Calculated properties

[DFT (r2SCAN)] Gd2W3O12 in C2/c, monoclinic: ΔH_f = -2.8 eV/atom [experiment: formation enthalpy = -4607 kJ/mol, or -2.809 eV/atom (298 K)]
[r2SCAN+rVV10] AgMgInSe3 in P-4, tetragonal: ΔH_f = -0.8 eV/atom